Simulation summary

- CdAg3 in P6_3/mmc: GGA-PBEsol average DOS within approximately ±0.2 eV of the Fermi level 0.225 states/eV per atom
- TaBiS4 in Cm, freestanding sheet, 3-layer: PBE+D3(BJ) (remark: doubtful: the cells may differ in a second way, such as a distortion that only some of them made, so their differences needn't come from the stated change) average DOS within approximately ±0.2 eV of the Fermi level 0.307 states/eV per atom
- L10 PtCo, (110) surface, slab thickness = 5.7 Å: r2SCAN meta-GGA average DOS within approximately ±0.2 eV of the Fermi level 0.949 states/eV per atom, spin polarisation of the electronic states near the Fermi level -71.66 %, maximum local spin moment 2.285 μ_B
- Co3Ge2 in P-6m2: GGA-PBEsol average DOS within approximately ±0.2 eV of the Fermi level 0.947 states/eV per atom, spin polarisation of the electronic states near the Fermi level -31.90 %, maximum local spin moment 0.806 μ_B
- hcp Fe in P63/mmc, (10-10) surface, 12.8 Å film: GGA-PBE (remark: doubtful) average DOS within approximately ±0.2 eV of the Fermi level 1.779 states/eV per atom
- AlCo in R-3m, (10-10) surface, slab thickness = 3.9 Å: GGA-PBEsol average DOS within approximately ±0.2 eV of the Fermi level 1.035 states/eV per atom, spin polarisation of the electronic states near the Fermi level -47.77 %, maximum local spin moment 1.374 μ_B
- CoFeCaP2 in I-4m2: r2SCAN meta-GGA average DOS within approximately ±0.2 eV of the Fermi level 0.411 states/eV per atom
- NiSi, slab cut parallel to the (001) plane, around 14 angstroms thick, outermost nickel swapped out for cobalt: r2SCAN meta-GGA average DOS within approximately ±0.2 eV of the Fermi level 0.273 states/eV per atom
- Ni2SbTe2 in P6_3/mmc, freestanding sheet, 3-layer: rev-vdW-DF2 average DOS within approximately ±0.2 eV of the Fermi level 0.525 states/eV per atom
- NiFe in R-3m, (11-20) surface, 6.3 Å film: r2SCAN meta-GGA average DOS within approximately ±0.2 eV of the Fermi level 0.778 states/eV per atom, spin polarisation of the electronic states near the Fermi level -66.02 %, maximum local spin moment 3.191 μ_B
- MoTiGe2Si2 in C2, (100) surface, slab thickness = 8.4 Å: GGA-PBEsol average DOS within approximately ±0.2 eV of the Fermi level 0.552 states/eV per atom
- Ti4CN3 in C2/m: rev-vdW-DF2 average DOS within approximately ±0.2 eV of the Fermi level 0.367 states/eV per atom
- FeN, (110) film, about 9 Å thick, with Al for the outermost Fe: DFT-LDA average DOS within approximately ±0.2 eV of the Fermi level 0.460 states/eV per atom
- TaMoSe4 in Cm, sheet, 2 layers: r2SCAN meta-GGA average DOS within approximately ±0.2 eV of the Fermi level 0.520 states/eV per atom
- TiNbGe2Si2 in C2: GGA-PBE average DOS within approximately ±0.2 eV of the Fermi level 0.276 states/eV per atom
- PtGe2, slab cut parallel to the (010) plane, around 12 angstroms thick, outermost germanium swapped out for lead: r2SCAN meta-GGA average DOS within approximately ±0.2 eV of the Fermi level 0.474 states/eV per atom